First-principles data

monoclinic InSc₆AlN₈ (#12)
functional: DFT (r2SCAN)
calculated bandgap energy: 0.99 eV

tetragonal ordered Hf₀.₅Zr₀.₅O₂ (#88)
functional: DFT-PBEsol
remark: without LO-TO splitting
highest Γ-point phonon frequency: 699 1/cm

Mo3Ru2Ni (P-6m2)
functional: hybrid DFT (HSE06)
lowest zone-center optical phonon frequency (negative if imaginary): 67.17 1/cm

tetragonal FeMnGe₂ (#123)
functional: PBEsol+SOC
magnetic moment: 0.17 μB per atom